Calculated properties

## zinc-blende aluminum phosphide (F-43m, #216), calcium substitutional on aluminum (CaAl)
DD-RSH-CAM results
dNN(Ca–P) at q = +1: 2.77 Å
displacement of Ca from the lattice site in charge state +1: 0.92 Å
dNN(Ca–P) at q = 0: 2.65 Å
displacement of Ca from the lattice site in charge state 0: 0.51 Å
dNN(Ca–P) at q = -1: 2.61 Å
displacement of Ca from the lattice site in charge state -1: 0.10 Å